DFT results

compound	symmetry	method	mean ε2 over 800–2500 nm (interband only, no Drude term)
tetragonal HoB2C2	P4/mbm, No. 127	r2SCAN meta-GGA	8.0
monoclinic Sr2NiSb2	C2/m, No. 12	r²SCAN+rVV10	9.3